According to r2SCAN meta-GGA, Pd2AgCu3 [Fddd, No. 70] has a DOS near EF (about ±0.4 eV) of 0.337 states/eV per atom, a shear modulus (VRH average) of 35.05 GPa, a Hill Young's modulus EH of 97.87 GPa, a ΔE relative to I4/mmm of 30.43 meV/atom, an isotropic Poisson ratio (VRH) of 0.396 and a longitudinal wave velocity of the polycrystalline aggregate of 4.431 km s⁻¹.
At the r2SCAN+D3(BJ) level, C6H8N3O5Re [P-1, No. 2] shows a length of lattice vector a of 5.041 Å, a cell length b of 9.034 Å, a c-axis lattice parameter of 10.49 Å, a ρ_calc of 2.809 g/cm3 and a mean NN distance of 1.228 Å.
At the SCAN+rVV10 level, In2O (diindium monoxide) [P-3m1, No. 164] shows a V/N of 20 A^3/atom.
At the r2SCAN meta-GGA level, N-Nb2O5 [C2/m] (-1.2% biaxial strain in the (001) plane) shows an effective mass of electrons of 0.72 m₀. When unstrained Nb2O5 (phase not stated) is measured, the electron mass is 3 m_e (density-of-states).